Calculated properties

Compound	Symmetry	Theory	K 3p PDOS per atom integrated over occupied states	Mean energy of the filled potassium 3p states measured from the Fermi level [eV]	Ag 4d PDOS per atom integrated over occupied states	Mean energy of the filled silver 4d states measured from the Fermi level [eV]	U 6d PDOS per atom integrated over occupied states	U 5f PDOS per atom integrated over occupied states
K2AgU3Se8	Cm	r2SCAN+rVV10	6.0	-13.98	9.8	-3.53	2.4	2.9